{"formula": "one HCl molecule on free-standing monolayer h-BN with a ten-atom hole (two fused rings) whose 8 rim atoms each carry one H", "case": "the relaxed defect's two sides differ, and one is called the upper", "xc": "transition-state theory on rev-vdW-DF2 on r2SCAN+rVV10 geometries", "remark": "not checked against measurements; rough, by a factor of ten or more; no tunnelling", "log10(rate/s⁻¹) for single-pore barrier crossing from the gas (p = 1 bar, T = 25 °C)": 2.9, "log10(rate/s⁻¹) for single-pore barrier crossing from the gas (p = 1 bar, T = 400 °C)": 4.5}
{"formula": "one He atom on free-standing graphene with a divacancy whose 4 rim atoms are replaced by O", "xc": "transition-state theory on r2SCAN+rVV10", "remark": "not checked against measurements; rough, by a factor of ten or more; no tunnelling", "log10(rate/s⁻¹) for single-pore barrier crossing from the gas (p = 1 bar, T = 25 °C)": -16.2, "base-10 logarithm of the per-pore translocation prefactor in s⁻¹ from the gas phase at 1 bar and 25 °C": 5.7, "log10(rate/s⁻¹) for single-pore barrier crossing from the gas (p = 1 bar, T = 400 °C)": -3.5, "base-10 logarithm of the per-pore translocation prefactor in s⁻¹ from the gas phase at 1 bar and 400 °C": 6.2}
{"formula": "one neon atom on suspended defect-free monolayer 1H-WS2", "xc": "transition-state theory on HSE06-D3(BJ) on r2SCAN+rVV10 geometries", "remark": "not checked against measurements; rough, by a factor of ten or more; no tunnelling", "log10(rate/s⁻¹) for single-pore barrier crossing from the gas (p = 1 bar, T = 25 °C)": -152.6, "log10(rate/s⁻¹) for single-pore barrier crossing from the gas (p = 1 bar, T = 400 °C)": -64.3}
{"formula": "one Ne atom on free-standing pristine monolayer 1T-PtSe2", "xc": "transition-state theory on HSE06-D3(BJ) on r2SCAN+rVV10 geometries", "remark": "not checked against measurements; bonds of the sheet break open; may not be converged; rough, by a factor of ten or more; no tunnelling", "log10(rate/s⁻¹) for single-pore barrier crossing from the gas (p = 1 bar, T = 25 °C)": -97.2, "log10(rate/s⁻¹) for single-pore barrier crossing from the gas (p = 1 bar, T = 400 °C)": -39.5}
{"formula": "one Ar atom on free-standing monolayer h-BN with a single B vacancy", "xc": "transition-state theory on rev-vdW-DF2 on r2SCAN+rVV10 geometries", "remark": "not checked against measurements; rough, by a factor of ten or more; no tunnelling", "log10(rate/s⁻¹) for single-pore barrier crossing from the gas (p = 1 bar, T = 25 °C)": -81.2, "log10(rate/s⁻¹) for single-pore barrier crossing from the gas (p = 1 bar, T = 400 °C)": -32.8}
{"formula": "one HF molecule on free-standing nanoporous graphene (one C6 ring removed, 6 edge atoms each passivated by one H)", "xc": "transition-state theory on r2SCAN+rVV10", "remark": "not checked against measurements; rough, by a factor of ten or more; no tunnelling", "log10(rate/s⁻¹) for single-pore barrier crossing from the gas (p = 1 bar, T = 25 °C)": -6.5, "base-10 logarithm of the per-pore translocation prefactor in s⁻¹ from the gas phase at 1 bar and 25 °C": 4.5, "log10(rate/s⁻¹) for single-pore barrier crossing from the gas (p = 1 bar, T = 400 °C)": 0.2, "base-10 logarithm of the per-pore translocation prefactor in s⁻¹ from the gas phase at 1 bar and 400 °C": 5.0}
{"formula": "one bromine atom on suspended monolayer 1H-WS2 with a single top-side sulfur vacancy", "xc": "transition-state theory on RPBE-D3(0) on r2SCAN+rVV10 geometries", "remark": "not checked against measurements; bonds of the sheet break open; the atom probably desorbs more easily than it passes; rough, by a factor of ten or more; no tunnelling", "log10 of the rate of crossing the barrier through the sheet in s⁻¹ (from where it lands from above, 25 °C)": -131.5, "log10 of the rate of crossing the barrier through the sheet in s⁻¹ (from where it lands from above, 400 °C)": -51.4}
{"formula": "one Ar atom on free-standing graphene with a six-atom hole (one ring)", "xc": "transition-state theory on rev-vdW-DF2 on r2SCAN+rVV10 geometries", "remark": "not checked against measurements; rough, by a factor of ten or more; no tunnelling", "log10(rate/s⁻¹) for single-pore barrier crossing from the gas (p = 1 bar, T = 25 °C)": -1.8, "log10(rate/s⁻¹) for single-pore barrier crossing from the gas (p = 1 bar, T = 400 °C)": 2.8}
{"formula": "lone HCl molecule on a substrate-free, pristine SiO2 sheet with the hexagonal bilayer structure", "xc": "transition-state theory on HSE06-D3(BJ) on r2SCAN+rVV10 geometries", "remark": "not checked against measurements; rough, by a factor of ten or more; no tunnelling", "log10(rate/s⁻¹) for single-pore barrier crossing from the gas (p = 1 bar, T = 25 °C)": -20.4, "log10(rate/s⁻¹) for single-pore barrier crossing from the gas (p = 1 bar, T = 400 °C)": -6.2}
{"formula": "one He atom on free-standing monolayer h-BN with a four-atom hole (one N and its three neighbours) whose 6 rim atoms are replaced by O", "xc": "transition-state theory on HSE06-D3(BJ) on r2SCAN+rVV10 geometries", "remark": "not checked against measurements; rough, by a factor of ten or more; no tunnelling", "log10(rate/s⁻¹) for single-pore barrier crossing from the gas (p = 1 bar, T = 25 °C)": 5.3, "log10(rate/s⁻¹) for single-pore barrier crossing from the gas (p = 1 bar, T = 400 °C)": 6.4}
{"formula": "one Se atom on free-standing monolayer h-BN with a divacancy", "xc": "transition-state theory on rev-vdW-DF2 on r2SCAN+rVV10 geometries", "remark": "not checked against measurements; bonds of the sheet break open; only between two bound sites, not for getting free; leaving the opening costs more; rough, by a factor of ten or more; no tunnelling", "log10 of the hopping rate in 1/s over the barrier through the sheet, from the landing position at 25 °C": 4.9, "log10 of the hopping rate in 1/s over the barrier through the sheet, from the landing position at 400 °C": 9.2}
{"formula": "Cl/h-BN (one atom on a pristine free-standing monolayer)", "xc": "transition-state theory on RPBE-D3(0) on r2SCAN+rVV10 geometries", "remark": "not checked against measurements; bonds of the sheet break open; the atom probably desorbs more easily than it passes; rough, by a factor of ten or more; no tunnelling", "log10 of the hopping rate in 1/s over the barrier through the sheet, from the landing position at 25 °C": -134.6, "log10 of the hopping rate in 1/s over the barrier through the sheet, from the landing position at 400 °C": -53.4}
{"formula": "isolated Si atom on suspended monolayer h-BN with one N monovacancy", "case": "the relaxed defect's two sides differ, and one is called the upper", "xc": "transition-state theory on r2SCAN+rVV10", "remark": "not checked against measurements; only between two bound sites, not for getting free; leaving the opening costs more; rough, by a factor of ten or more; no tunnelling", "log10 of the rate of crossing the barrier through the sheet in s⁻¹ (from where it lands from above, 25 °C)": -34.5, "log10 of the prefactor for crossing the barrier through the sheet in s⁻¹ (from where it lands from above, 25 °C)": 12.5, "log10 of the rate of crossing the barrier through the sheet in s⁻¹ (from where it lands from above, 400 °C)": -8.2, "log10 of the prefactor for crossing the barrier through the sheet in s⁻¹ (from where it lands from above, 400 °C)": 12.6}
{"formula": "one Cl atom on freestanding N-doped porous graphene (one C₆ ring removed, N substituting for the 6 rim atoms)", "xc": "transition-state theory on rev-vdW-DF2 on r2SCAN+rVV10 geometries", "remark": "not checked against measurements; rough, by a factor of ten or more; no tunnelling", "log10 of the hopping rate in 1/s over the barrier through the sheet, from the landing position at 25 °C": 1.9, "log10 of the hopping rate in 1/s over the barrier through the sheet, from the landing position at 400 °C": 7.5}
{"formula": "one Kr atom on free-standing graphene with a six-atom hole (one ring)", "xc": "transition-state theory on RPBE-D3(0) on r2SCAN+rVV10 geometries", "remark": "not checked against measurements; rough, by a factor of ten or more; no tunnelling", "log10(rate/s⁻¹) for single-pore barrier crossing from the gas (p = 1 bar, T = 25 °C)": -5.6, "log10(rate/s⁻¹) for single-pore barrier crossing from the gas (p = 1 bar, T = 400 °C)": 1.0}
{"formula": "one Ne atom on freestanding N-doped porous graphene (one C₆ ring removed, N substituting for the 6 rim atoms)", "xc": "transition-state theory on RPBE-D3(0) on r2SCAN+rVV10 geometries", "remark": "not checked against measurements; rough, by a factor of ten or more; no tunnelling", "log10(rate/s⁻¹) for single-pore barrier crossing from the gas (p = 1 bar, T = 25 °C)": 3.4, "log10(rate/s⁻¹) for single-pore barrier crossing from the gas (p = 1 bar, T = 400 °C)": 5.4}
{"formula": "one Ne atom on free-standing monolayer h-BN with a six-atom hole (one ring) whose 6 rim atoms each carry one H", "xc": "transition-state theory on r2SCAN+rVV10", "remark": "not checked against measurements; rough, by a factor of ten or more; no tunnelling", "log10(rate/s⁻¹) for single-pore barrier crossing from the gas (p = 1 bar, T = 25 °C)": -5.4, "base-10 logarithm of the per-pore translocation prefactor in s⁻¹ from the gas phase at 1 bar and 25 °C": 6.1, "log10(rate/s⁻¹) for single-pore barrier crossing from the gas (p = 1 bar, T = 400 °C)": 1.2, "base-10 logarithm of the per-pore translocation prefactor in s⁻¹ from the gas phase at 1 bar and 400 °C": 6.3}
{"formula": "atomic nitrogen (one atom) on free-standing perfect graphene", "xc": "transition-state theory on r2SCAN+rVV10", "remark": "not checked against measurements; bonds of the sheet break open; the atom probably desorbs more easily than it passes; rough, by a factor of ten or more; no tunnelling", "log10 of the hopping rate in 1/s over the barrier through the sheet, from the landing position at 25 °C": -62.9, "log10 of the prefactor for crossing the barrier through the sheet in s⁻¹ (from where it lands, 25 °C)": 12.7, "log10 of the hopping rate in 1/s over the barrier through the sheet, from the landing position at 400 °C": -20.5, "log10 of the prefactor for crossing the barrier through the sheet in s⁻¹ (from where it lands, 400 °C)": 13.0}
{"formula": "one H2 molecule on free-standing pristine monolayer InSe", "xc": "transition-state theory on r2SCAN+rVV10", "remark": "not checked against measurements; rough, by a factor of ten or more; no tunnelling", "log10(rate/s⁻¹) for single-pore barrier crossing from the gas (p = 1 bar, T = 25 °C)": -23.4, "base-10 logarithm of the per-pore translocation prefactor in s⁻¹ from the gas phase at 1 bar and 25 °C": 5.4, "log10(rate/s⁻¹) for single-pore barrier crossing from the gas (p = 1 bar, T = 400 °C)": -6.4, "base-10 logarithm of the per-pore translocation prefactor in s⁻¹ from the gas phase at 1 bar and 400 °C": 6.4}
{"formula": "single Ar atom on a pristine freestanding hexagonal SiO2 bilayer", "xc": "transition-state theory on r2SCAN+rVV10", "remark": "not checked against measurements; rough, by a factor of ten or more; no tunnelling", "log10(rate/s⁻¹) for single-pore barrier crossing from the gas (p = 1 bar, T = 25 °C)": -12.5, "base-10 logarithm of the per-pore translocation prefactor in s⁻¹ from the gas phase at 1 bar and 25 °C": 5.6, "log10(rate/s⁻¹) for single-pore barrier crossing from the gas (p = 1 bar, T = 400 °C)": -2.2, "base-10 logarithm of the per-pore translocation prefactor in s⁻¹ from the gas phase at 1 bar and 400 °C": 5.8}